Formula  System  Theory  Remark  Increase in resistance-area product over the clean boundary [fΩ m²]  Resistance-area product [fΩ m²]  Mean reflection coefficient for electrons [%]  Landauer conductance per unit area [×10¹⁵ S/m²]
O-doped Σ3 (110) twist grain boundary of bcc Mo  interstitial, 4.75 solute atoms per nm²  LAK + Landauer transport  the same calculation in r2SCAN missed its lab check on pure metals' clean boundaries; may not be converged  0.475  1.27  58.5  0.4616
Al at the Σ = 9 (221)[1$\bar{1}$0] symmetric tilt grain boundary in fcc Cu  substituting for Cu, 2.61 solute atoms per nm²  PBEsol + Landauer transport  the same calculation in r2SCAN missed its lab check on pure metals' clean boundaries; the solute hardly binds there; the solute's site lies off the boundary plane; may not be converged  0.023  0.269  23.5  0.8722
Ta at the (10$\bar{1}$1)[1$\bar{2}$10] symmetric tilt grain boundary in hcp Ru  substituting for Ru, 7.6 solute atoms per nm²  LAK + Landauer transport  the same calculation in r2SCAN missed its lab check on pure metals' clean boundaries; may not be converged  0.442  0.730  54.3  0.7443
Ni substituting for Al at the Σ3 (111)[1$\bar{1}$0] symmetric tilt grain boundary in CsCl-type NiAl  1.76 solute atoms per nm²  LAK + Landauer transport  the same calculation in r2SCAN missed its lab check on pure metals' clean boundaries; may not be converged  0.25  0.967  51.0  0.5273